Calculated properties

formula; space group; functional; result
silver monoxide (AgO); No. 15; r²SCAN+rVV10; "solar absorptance α_s (flat surface) 54 %; quasi-static Q_LSPR (−ε_1/ε_2) at 633 nm 0.00; optical reflectivity at a wavelength of 633 nm 40 %; reflectivity difference ΔR between polarisations at λ = 633 nm 39 points"
NiAs-type vanadium phosphide; -; DFT-r2SCAN; "solar absorptance α_s (flat surface) 47 %; quasi-static Q_LSPR (−ε_1/ε_2) at 633 nm 0.00; optical reflectivity at a wavelength of 633 nm 51 %; light transmittance τ_v of a layer of thickness 10 nm under daylight illumination 28 %; reflectivity difference ΔR between polarisations at λ = 633 nm 10 points; average interband ε_2 from 800 to 2500 nm 33.1"
Fe2P-type Pt2Ge; -; DFT-r2SCAN; "solar absorptance α_s (flat surface) 44 %; quasi-static Q_LSPR (−ε_1/ε_2) at 800 nm 0.00; optical reflectivity at a wavelength of 800 nm 54 %; light transmittance τ_v of a layer of thickness 10 nm under daylight illumination 16 %; reflectivity difference ΔR between polarisations at λ = 800 nm 8 points; ratio of the second-largest to the largest principal plasma energy 0.74"
CaInN; P4/nmm; r²SCAN+rVV10; "solar absorptance α_s (flat surface) 47 %; quasi-static Q_LSPR (−ε_1/ε_2) at 633 nm 0.00; optical reflectivity at a wavelength of 633 nm 42 %"